First-principles data

With PBEsol+DMFT, we obtain for TiSnPtSe$_{6}$ in P312, no. 149 (pressure: 6 GPa) a largest paramagnetic-state d-shell local moment at long times of 0.116 μ_B, an instantaneous d-shell moment (maximum over sites) of 1.437 μ_B and an effective mass enhancement of 1.116.

Calculations on VSn$_{2}$S$_{5}$Se in P3m1, no. 156 (cell parameters taken from ZrSn$_{2}$S$_{5}$Se) with PBEsol+DMFT yield a largest paramagnetic-state d-shell local moment at long times of 1.241 μ_B, an instantaneous d-shell moment (maximum over sites) of 2.038 μ_B and an effective mass enhancement of 2.202.

With PBEsol+DMFT, we obtain for CsCoS$_{2}$ in Immm, no. 71 ([001] axis strained uniaxially by -2.4%) a largest paramagnetic-state d-shell local moment at long times of 0.692 μ_B, an instantaneous d-shell moment (maximum over sites) of 1.673 μ_B and an effective mass enhancement of 1.674.

Calculations on Lu$_{3}$RhNi$_{2}$ in P4/mmm, no. 123 with PBEsol+DMFT yield a largest paramagnetic-state d-shell local moment at long times of 0.082 μ_B, an instantaneous d-shell moment (maximum over sites) of 1.196 μ_B and an effective mass enhancement of 1.151.

With PBEsol+DMFT, we obtain for MoF3 in R-3c (remark: not the ground state) a largest paramagnetic-state d-shell local moment at long times of 2.874 μ_B and an instantaneous d-shell moment (maximum over sites) of 2.966 μ_B.

Calculations on Ti$_{2}$CoAl in F$\bar{4}$3m, no. 216 with PBEsol+DMFT yield a largest paramagnetic-state d-shell local moment at long times of 1.150 μ_B and an instantaneous d-shell moment (maximum over sites) of 1.923 μ_B.

With PBEsol+DMFT, we obtain for C54 TiGe$_{2}$ in Fddd, no. 70 a largest paramagnetic-state d-shell local moment at long times of 0.089 μ_B, an instantaneous d-shell moment (maximum over sites) of 1.637 μ_B and an effective mass enhancement of 1.115.

Calculations on Ti$_{2}$ZrVGe$_{2}$ in P$\bar{4}$m2, no. 115 with PBEsol+DMFT yield a largest paramagnetic-state d-shell local moment at long times of 0.506 μ_B, an instantaneous d-shell moment (maximum over sites) of 1.968 μ_B and an effective mass enhancement of 1.313.

Calculations on TiAuAl in F$\bar{4}$3m, no. 216 (cell parameters taken from HfAuAl) with PBEsol+DMFT yield a largest paramagnetic-state d-shell local moment at long times of 0.028 μ_B and an instantaneous d-shell moment (maximum over sites) of 1.650 μ_B.

Calculations on RuIn2 in Fddd (at 3 GPa) with PBEsol+DMFT yield a largest paramagnetic-state d-shell local moment at long times of 0.047 μ_B, an instantaneous d-shell moment (maximum over sites) of 1.471 μ_B and an effective mass enhancement of 1.175.

With PBEsol+DMFT, we obtain for Cu$_{2}$Co$_{2}$PtNi in P4/mmm, no. 123 (biaxially strained by -1% in the (001) plane) a largest paramagnetic-state d-shell local moment at long times of 1.425 μ_B, an instantaneous d-shell moment (maximum over sites) of 1.804 μ_B and an effective mass enhancement of 3.940.

With PBEsol+DMFT, we obtain for Ta$_{2}$HfVN$_{4}$ in P4mm, no. 99 a largest paramagnetic-state d-shell local moment at long times of 1.021 μ_B, an instantaneous d-shell moment (maximum over sites) of 1.964 μ_B and an effective mass enhancement of 1.881.

Calculations on Ti$_{3}$Si$_{5}$ in P$\bar{6}$2m, no. 189 with PBEsol+DMFT yield a largest paramagnetic-state d-shell local moment at long times of 0.115 μ_B, an instantaneous d-shell moment (maximum over sites) of 1.660 μ_B and an effective mass enhancement of 1.127.

With PBEsol+DMFT, we obtain for YCoIn$_{2}$ in Cmcm, no. 63 a largest paramagnetic-state d-shell local moment at long times of 0.305 μ_B, an instantaneous d-shell moment (maximum over sites) of 1.442 μ_B and an effective mass enhancement of 1.301.

With PBEsol+DMFT, we obtain for L12 TiAl$_{3}$ a largest paramagnetic-state d-shell local moment at long times of 0.155 μ_B, an instantaneous d-shell moment (maximum over sites) of 1.656 μ_B and an effective mass enhancement of 1.129.

With PBEsol+DMFT, we obtain for CsCl-type ZnMn a largest paramagnetic-state d-shell local moment at long times of 3.277 μ_B and an instantaneous d-shell moment (maximum over sites) of 3.448 μ_B.

Calculations on Pt$_{3}$Rh in Pm$\bar{3}$m, no. 221 (pressure: 2 GPa) with PBEsol+DMFT yield a largest paramagnetic-state d-shell local moment at long times of 0.239 μ_B, an instantaneous d-shell moment (maximum over sites) of 1.294 μ_B and an effective mass enhancement of 1.098.

Calculations on PtCo$_{2}$Pd in P4mm, no. 99 (cell parameters taken from FeCo$_{2}$Pd) with PBEsol+DMFT yield a largest paramagnetic-state d-shell local moment at long times of 1.094 μ_B, an instantaneous d-shell moment (maximum over sites) of 1.719 μ_B and an effective mass enhancement of 2.346.

Calculations on TiVCr$_{4}$ in F$\bar{4}$3m, no. 216 with PBEsol+DMFT yield a largest paramagnetic-state d-shell local moment at long times of 0.142 μ_B, an instantaneous d-shell moment (maximum over sites) of 1.968 μ_B and an effective mass enhancement of 1.245.

Calculations on CrCu$_{5}$ in Cmmm, no. 65 with PBEsol+DMFT (remark: not the ground state) yield a largest paramagnetic-state d-shell local moment at long times of 4.087 μ_B and an instantaneous d-shell moment (maximum over sites) of 4.205 μ_B.

Calculations on CuO in F-43m with PBEsol+DMFT yield a largest paramagnetic-state d-shell local moment at long times of 0.935 μ_B and an instantaneous d-shell moment (maximum over sites) of 0.972 μ_B.

With PBEsol+DMFT, we obtain for Mn2IrB2 in Cmmm a largest paramagnetic-state d-shell local moment at long times of 2.243 μ_B and an instantaneous d-shell moment (maximum over sites) of 2.792 μ_B.

With PBEsol+DMFT, we obtain for Sr2LaFe3O9 in P-3m1 a largest paramagnetic-state d-shell local moment at long times of 3.981 μ_B and an instantaneous d-shell moment (maximum over sites) of 4.108 μ_B.

Calculations on ScPdPtZn in F$\bar{4}$3m, no. 216 with PBEsol+DMFT yield a largest paramagnetic-state d-shell local moment at long times of 0.001 μ_B, an instantaneous d-shell moment (maximum over sites) of 0.674 μ_B and an effective mass enhancement of 1.004.